First-principles data

## rhombohedral BFO, Ge_{Bi}, substituted fraction x = 1/6
AM05 results
remark: doubtful: it includes the strain energy of another functional's geometry
substitution energy E_sub: 0.69 eV